formula, symmetry, system, functional, remark, E − E(FM start) [meV per Cr atom]
CrCsS2, Immm, spin-unpolarized, TM, doubtful: it includes the strain energy of another functional's geometry, -159.8
Al4Cr, I4/m, spin-unpolarized, vdW-DF-cx, doubtful: it includes the strain energy of another functional's geometry, 18.27
O3-CrLiO2, -, ferromagnetic (0001) planes stacked antiferromagnetically, PBEsol+U, doubtful: it includes the strain energy of another functional's geometry, -0.04
CrN6NbW4, P-6m2, ferromagnetic (10-10) planes stacked antiferromagnetically, GGA-PBEsol, "doubtful: the cells may be in different spin or electronic states, so their differences needn't come from the stated change", -154.3
As2Cr3O2Sr2, I4/mmm, ferromagnetic (100) planes stacked antiferromagnetically, r2SCAN meta-GGA, doubtful: it includes the strain energy of another functional's geometry, -221.0
CrLi2O4Rb, I-42m, ferromagnetic (101) planes stacked antiferromagnetically, vdW-DF-cx, doubtful: it includes the strain energy of another functional's geometry, 2.05
W2CrTe4Se2, P3m1, spins alternating (0001) planes, r²SCAN+rVV10, "doubtful: the cells may differ in a second way, such as a distortion that only some of them made, so their differences needn't come from the stated change", -0.13
Cr2Pd3Pt3, Fmmm, spins alternating (100) planes, r2SCAN meta-GGA, doubtful: it includes the strain energy of another functional's geometry, 63.73
inverse trirutile Cr2O6Te, -, spin-unpolarized, WC, doubtful: it includes the strain energy of another functional's geometry, 611.0
CsK2Cr3Te6, C2/m, spins alternating (100) planes, SCAN0, doubtful: it includes the strain energy of another functional's geometry, 76.92
CrF6Hf, I4/mmm, spin-unpolarized, HSE06 hybrid DFT, doubtful: it includes the strain energy of another functional's geometry, 3341
CrF6Pt, P-1, ferromagnetic (001) planes stacked antiferromagnetically, GGA-PBEsol, doubtful, 83.80
CrLaO4, I4_1/a, ferromagnetic (001) planes stacked antiferromagnetically, vdW-DF-cx, doubtful: it includes the strain energy of another functional's geometry, 21.30
Cs2PbCrCl6, Fm-3m, no spin, rMS-RPBEl, doubtful: it includes the strain energy of another functional's geometry, 2825
CrPPt5, P4/mmm, ferromagnetic (110) planes stacked antiferromagnetically, DFT-LDA, doubtful: it includes the strain energy of another functional's geometry, 76.30
Zr2Nb3CrN6, P3m1, no spin, HSE06 hybrid DFT, doubtful: it includes the strain energy of another functional's geometry, 1427